DFT results

Task: estimate the r2SCAN ΔSCF on r2SCAN+rVV10 geometries result for a Hf atom (in C6H18HfN3; bonded to 3 N, and to 2 O of the surface) of the adsorbed product of the step O-H* + Hf(NMe2)4 → O-Hf(NMe2)3* + HNMe2 on am-HfO2 with a surface OH concentration of 6.7 per nm² (areal coverage of 0.84 per square nanometer) (remark: its lab check passed, but had no case like this; one small patch, and a learned potential made the glass; the product may have lower forms; less sure for a transition metal in a compound).
Answer: Hf 4f7/2 BE shift from the substrate signal -0.54 eV, Hf 4f7/2 core-level shift excluding final-state screening, relative to the same line of the substrate -0.67 eV and core-hole screening contribution to the Hf 4f7/2 BE shift relative to the substrate signal 0.13 eV

Task: estimate the PBEsol ΔSCF on r2SCAN+rVV10 geometries result for a Hf atom (in HfI3; bonded to 3 I, and to 4 N of the surface) of the adsorbed product of the step N-H* + HfI4 → N-HfI3* + HI on β-Si3N4(0001) with 6.0 NH2 and 6.0 NH per nm² (coverage 0.67 per nm²) (remark: not checked against measurements; the product may have lower forms; less sure for a transition metal in a compound).
Answer: hafnium 4f7/2 core-electron binding energy shift (ΔCEBE) from Hf bonded to 4 I in gaseous HfI4 -3.15 eV

Q: What does HSE06 ΔSCF on r2SCAN+rVV10 geometries give for a Hf atom (in C4H12HfO4; bonded to 4 O, and to O of the surface) of reacted Hf(OMe)4 (split into C3H9HfO3 (on O) and CH3O (on Si)) on amorphous SiO2 with 4.1 F atoms/nm² (areal coverage of 0.69 per square nanometer) (remark: not checked against measurements; one small patch, and a learned potential made the glass; the surface is metastable, as it has a lower form; other products may be lower; less sure for a transition metal in a compound)?
A: The core-level Hf 4f7/2 binding-energy shift (relative to Hf bonded to 4 O in gaseous Hf(OMe)4) is 0.47 eV.